Simulation summary

HSE06 hybrid DFT gives substitutional Au neighboring a H interstitial in Si (charge +1, spin 1/2, about C1 symmetry, nucleus: Au with 1 H at 1.73 Å and 4 Si at 2.36 to 2.60 Å, part of the defect, 2.49 Å from the atom with the most spin) (remark: transition-metal guests' couplings missed their lab check; rough, as it's sensitive to the k-mesh) a ¹⁹⁷Au principal hyperfine coupling constant of smallest magnitude of 4.77 MHz, an A(¹⁹⁷Au) principal value (second largest in magnitude) of -48.8 MHz, an A(¹⁹⁷Au) principal value (largest in magnitude) of -50.6 MHz and a core-polarization part of the isotropic ¹⁹⁷Au hyperfine coupling of -2.83 MHz.
B2GP-PLYP-D3(BJ)//ωB97X-D3(BJ) predicts that gaseous FeBr(CO)3 (name: bromotricarbonyliron) (remark: not checked against measurements; spin-contaminated) has a VDE of the anion of 2.58 eV.
r²SCAN+rVV10 predicts that the reaction Hf(MeCp)2Me(OMe) → Hf(MeCp)2(OMe)* + Me* (Hf(MeCp)2Me(OMe) = methoxo(methyl)bis(methylcyclopentadienyl)hafnium) at a full inhibitor layer of acetic acid (bound by AcOH → C2H3O2* + ½ H2; 6.7 per nm²), less one molecule per cell, on bare (111) face of copper (1.48 nm² of surface per supercell) (remark: not checked against measurements; a product has no bond to the surface, and might desorb; the inhibitors move aside, over an unknown barrier) has a reaction energy before product desorption, relative to the separated reactants of 0.33 eV.
PBE0-D3(BJ)//ωB97X-D3(BJ) predicts that the gas-phase ion-pair formation e⁻ + GeF4(py) → GeF4⁻ + pyridine⁺ + e⁻ (py: pyridine) (remark: not checked against measurements) has a thermochemical threshold at 0 K of 8.24 eV.
HSE06 hybrid DFT gives Cu on Zr's site in HfZrO4 in P-1 (an ordered alloy) (remark: less sure for a partly filled d or f shell; a charge may not be stable; the host's gap may be too narrow; this method missed its lab check) a (1+/2+) CTL above the VBM of 0.65 eV and a (1+/2+) CTL below the CBM of 4.79 eV.
HSE06 on r²SCAN geometries predicts that an O atom (bonded to 2 In and 2 Zn; 3.61 Å from the defect) at interstitial H (charge +1; as a hydroxyl; nearest metals Zn at 2.6 Å, In at 2.8 Å, Zn at 2.8 Å, In at 2.9 Å and Ga at 3.0 Å) in a-In–Ga–Zn–O with cation ratio In:Ga:Zn = 5:1:3 (remark: such values missed their lab check; a learned potential made the glass; includes a lasting rearrangement of the glass) has a ¹⁷O quadrupolar coupling constant C_Q of -2.86 MHz.
HISS gives interstitial oxygen in amorphous indium gallium zinc oxide (In:Ga:Zn = 2:3:1) (mean over sites, E_F = E_c, versus ½O2) (remark: a learned potential made the glass; not checked against measurements, and a related check on crystals missed) an E^f (q = 0) of 0.98 eV and an E^f (q = -2) of -2.06 eV.
r²SCAN+rVV10 gives the reaction Hf(NMe2)4 → C8H23HfN4* + H* (by C-H scission; Hf(NMe2)4 = tetrakis(dimethylamido)hafnium) at a full inhibitor layer of 3-hexyne (bound by hexyne → C6H9* + H*; 2.6 per nm²), less one molecule per cell, on bare TiSi2(001) in the C54 phase (1.57 nm² of surface per supercell) (remark: not checked against measurements; the slab has a lower form) a reaction energy before product desorption, relative to the separated reactants of -1.72 eV.
rev-vdW-DF2//r²SCAN+rVV10 predicts that the reaction Ti(hfac)3* + F* + Hhfac(g) → Ti(hfac)4* + HF(g) at a top Ti atom (originally bonded to 4 O and 2 F) on fluorinated anatase TiO2(101), with 10.3 F per nm² (periodic surface cell, 1.16 nm² in area) (remark: not checked against measurements; a state may be metastable; crowded by its periodic images) has an energy of reaction for ligand uptake of 0.80 eV.
HSE06 on r²SCAN geometries gives an interstitial Ca atom in amorphous hydrogenated silicon nitride, a-SiN:H, containing 20 at.% H (charge q = 0, average of all cells) (remark: not checked against measurements; the glass is a bond-switching model; the guest binds to a flaw of the glass in some cells; a lower path may be missing) a migration barrier over 10 Å from the lowest-energy site of 2.50 eV.
harmonic transition-state theory on RPBE//rev-vdW-DF2 predicts that bond scission in CH3CH2CH2CH* yielding CH3CH2CH2C* + H* on Si-terminated TiSi(210) (axes chosen so that b < c < a) has a base-10 logarithm of the forward reaction rate constant in s⁻¹ at 200 °C of 4.3, a base-10 logarithm of the forward reaction rate constant in s⁻¹ at 300 °C of 5.9, a base-10 logarithm of the forward reaction rate constant in s⁻¹ at 400 °C of 7.0 and a log10(k_rev/s⁻¹) at 300 °C, per site at unit coverages of 9.0.
rev-vdW-DF2//r²SCAN+rVV10 gives the reaction HBr(g) → HBr(surface, split or whole) on bare m-HfO2(001) + 0.9 HBr(ads)/nm² in a rearranged geometry (periodic surface cell, 1.05 nm² in area) (remark: not checked against measurements) a coverage-averaged reaction energy, 0 → this coverage of -2.63 eV.